crystal; symmetry; method; volume per atom [Å^3/atom]
orthorhombic Cu2CdSnSe2S2; Fmm2, #42; GGA-PBEsol; 22.3